r2SCAN meta-GGA run on Ti replacing Si at the Σ11 (113)[1-10] STGB in fluorite-structure NiSi₂, solute on the roomiest Si site, 0.72 nm² of boundary per solute atom (remark: not checked against measurements; the solute relaxes over 1 Å off that site) finished: E_seg relative to a substitutional site in bulk NiSi₂ (negative if bound) = -0.16 eV
r2SCAN meta-GGA run on Sb atom occupying an interfacial Si site in the NiSi₂(111)/3C-SiC(111) coincidence structure (both slabs Si-terminated), Γ = 1/1.13 atoms/nm², 9:13 interface supercell, twisted by 13.9°, SiC lattice strained 2.9% and 2.9% (remark: not checked against measurements; an idealized interface, with no sites tried inside the SiC) finished: segregation energy at the most stable site, relative to a substitutional site in bulk NiSi₂ (negative = favorable segregation) = -0.93 eV
r2SCAN meta-GGA run on P-for-Ni substitution at the Si-terminated NiSi₂(111) ∥ N-terminated TiN(111) CSL interface, solute on an Ni site, 2.3 Å from the interface, 0.88 nm²/solute, 7:12 matched surface cells, rotated 10.9°, TiN strained by -2.8%/-2.8% (remark: not checked against measurements; an idealized interface, with no sites tried inside the TiN) finished: E_seg relative to a substitutional site in bulk NiSi₂ (negative if bound) = -1.80 eV